Computed values

Q: What does HSE06@PBE give for a nanosheet of zinc aluminum selenide (at the lattice parameters of ZnAl2S4)?
A: The conduction band minimum below the vacuum level is 3.19 eV.

Task: estimate the DFT-LDA result for a nanosheet of germanium selenide (uniaxially strained in-plane by -2%, normal to a shortest lattice vector).
Answer: conduction band minimum below the vacuum level 3.68 eV

Task: estimate the DFT (PBEsol) result for a nanosheet of Ge2PBr (in-plane ε_xx = ε_yy = +2%).
Answer: conduction band minimum below the vacuum level 4.51 eV

Task: estimate the r2SCAN+rVV10 result for a sheet of GeSb2S4 (-1.2% uniaxial strain in its plane, at right angles to a shortest lattice vector) (remark: doubtful).
Answer: conduction band minimum below the vacuum level 4.80 eV

Q: What does DFT (PBEsol) give for a nanosheet of InSbSeTe2 (remark: doubtful)?
A: The conduction band minimum below the vacuum level is 4.34 eV.

Task: estimate the DFT (PBE) result for a nanosheet of indium monotelluride.
Answer: conduction band minimum below the vacuum level 3.72 eV

Task: estimate the AM05 result for a sheet of Pb2SSe (remark: doubtful).
Answer: conduction band minimum below the vacuum level 2.99 eV

Task: estimate the HSE06@PBE result for a nanosheet of GeSb2SeTe3 (remark: doubtful: the step to a band edge, which was taken from another method's bands, may not hold here).
Answer: conduction band minimum below the vacuum level 3.90 eV